BaFe2H6, (10-11) slab, thickness ≈ 9 Å, indices referred to the ordered cell, F substituted for the outermost H by r²SCAN -> density of states within about 0.2 eV of the Fermi energy 0.152 states/eV per atom, spin polarisation of the electronic states near the Fermi level -32.41 %, largest single-site spin moment (m_max) 3.167 μB
ZnWO4 in P2/c, Re substituting for Zn, 1 in 4 by HSE -> calculated widest band gap in the vicinity of the Fermi level 2.010 eV, calculated highest occupied to lowest unoccupied eigenvalue gap 0.467 eV, total spin moment ms of the cell 1 μB, largest single-site spin moment (m_max) 1.770 μB
ordered Nb2Mn3Si0.5Ge0.5 in P-3m1, No. 164 by PET-OMat-S (machine-learned potential) -> bulk elastic modulus 158 GPa
FrICl2 in R-3m, No. 166, Se incorporated on the I sublattice (SeI), substitution level 1/8 by r²SCAN -> cell parameter a 6.441 Å, cell parameter along the c axis 12.43 Å, average nearest-neighbor distance at the 2-coordinate dopant site 2.416 Å, ΔV/V (per-atom volumes) -0.976 %
WAs2 in C2/m, Sn substituting for W, 16.7% Sn by GGA-PBEsol -> density of states within about 0.4 eV of the Fermi energy 0.447 states/eV per atom
Sr2CuP2O8 in C2/m, No. 12, (0 0 1) face, 6.3 Å thick film by r²SCAN (remark: not the ground state) -> CBM depth below vacuum 4.49 eV
TaVB3 in Cmcm, No. 63, neutral B antisite on the vanadium site (B(V)), relative to the pure elements, supercell of 50 atoms by r²SCAN -> energy of formation 4.91 eV
SrMgIrO6 in P312, No. 149, (11-20) face, 5.2 Å thick film by GGA-PBEsol -> work function Φ 5.83 eV
NbPt6Ni2, (100) film, about 11 Å thick (on the ordered crystal's own axes), with Au for the outermost Pt by GGA-PBEsol -> density of states within about 0.2 eV of the Fermi energy 0.852 states/eV per atom
SrScSn in P4/nmm, No. 129, (1 0 0) face, 11.9 Å thick film by GGA-PBEsol -> calculated Eg 0.00 eV
Al4BN4P in Cm by GGA-PBEsol -> E_form -0.94 eV/atom
AgNiPtO4 in Imma, No. 74, neutral O vacancy (VO) (next to 1 Ag, 1 Ni and 2 Pt), 28 atoms/cell by HSE -> density of states within about 0.4 eV of the Fermi energy 0.079 states/eV per atom, spin polarisation of the electronic states near the Fermi level 35.88 %, total spin moment ms of the cell 4 μB, largest single-site spin moment (m_max) 1.215 μB
Ta5Nb4Pt, (110) slab, ~9 Å thick ({110} of the parent cubic lattice) by GGA-PBEsol -> calculated Eg 0.00 eV
NiGeO3 in R-3, No. 148, (11-20) face, 4.9 Å thick film by PET-OMat-S (machine-learned potential) -> surface formation energy 1.33 J m-2
ordered Mg1.5Zn0.5IrSi in P3m1, No. 156, neutral Mg antisite on the Ir site (MgIr) (site 2 of 2), 32 atoms/cell by GGA-PBEsol -> density of states within about 0.4 eV of the Fermi energy 0.204 states/eV per atom
Sr2PtAuN in P4/mmm, No. 123, neutral Au self-interstitial (Au(i)), relative to the pure elements, supercell of 30 atoms by r²SCAN -> energy of formation 1.10 eV
TiZrCN in R3m, Se substituting for N, 1 in 7 by TM (remark: doubtful: it includes the strain energy of another functional's geometry) -> substitution energy E_sub 3.36 eV
Li2H4O2BrI in Pmm2, No. 25 by DD-PBE0 -> calculated widest band gap in the vicinity of the Fermi level 6.202 eV, calculated highest occupied to lowest unoccupied eigenvalue gap 6.202 eV
Sc6MnGa5 in Immm, (001) surface, 13.9 Å film by GGA-PBEsol -> surface formation energy 1.38 J m-2
barium oxide, (10-10) slab, thickness t ≈ 8 Å by GGA-PBEsol -> cell parameter a 4.491 Å, b lattice parameter 5.523 Å, average nearest-neighbor distance 2.516 Å, separation of the outermost nuclei along the surface normal 5.290 Å
ScRhCoSi2 in I-4m2, No. 119, (1 0 0) face, 7.7 Å thick film by optPBE-vdW -> density of states within about 0.2 eV of the Fermi energy 0.641 states/eV per atom
ordered Li2RhAl0.25Ga0.75 in P-43m, No. 215 by GGA-PBEsol -> reflectance R at λ = 589 nm 67.93 %, refractive index at 589 nm 1.631, imaginary refractive index (589 nm) 3.663, imaginary refractive index (193 nm) 1.113
Sr3Al2As4 in C2/c, No. 15, Ni incorporated on the Al sublattice (NiAl), substitution level 1/8 by HSE (remark: doubtful: it includes the strain energy of another functional's geometry) -> substitution energy E_sub 1.79 eV
Sc6Ge2PS3 in P-1, No. 2, I incorporated on the S sublattice (IS) (site 2 of 2), substitution level 1/9 by PET-OMat-S (machine-learned potential) -> substitution energy E_sub 2.64 eV
Bi5AsSb2Se4Te8 in Pm by rev-vdW-DF2 -> average volume per atom 31.4 Å³/atom
Nb3Se4 in P63/m, (0001) surface, 6.9 Å film by GGA-PBEsol -> density of states within about 0.2 eV of the Fermi energy 0.649 states/eV per atom
Lu3TlC in Pm-3m, No. 221, Sr incorporated on the Lu sublattice (SrLu), substitution level 1/24 by SG4 -> density of states within about 0.4 eV of the Fermi energy 0.452 states/eV per atom
HfTi2MoC2N2 in C2, No. 5 by GGA-PBEsol -> average volume per atom 10.3 Å³/atom
CsBeF3 in P2_12_12_1, No. 19, (0 0 1) face, 19.4 Å thick film by GGA-PBEsol -> average nearest-neighbor distance 1.817 Å, film thickness (nucleus to nucleus) 16.91 Å, minimum interatomic distance 1.510 Å
Hf2Zr3Sb3 in P6_3/mcm, No. 193, Ti incorporated on the Hf sublattice (TiHf), substitution level 1/8 by MS1 -> density of states within about 0.4 eV of the Fermi energy 0.815 states/eV per atom
cubic BaFeO3 in Pm-3m by r2SCAN+rVV10 (remark: doubtful) -> spin polarisation of the electronic states near the Fermi level 28.37 %
VRu4Ge3 in I4/mmm, No. 139, (1 0 0) face, 10.6 Å thick film by HSE -> largest single-site spin moment (m_max) 1.333 μB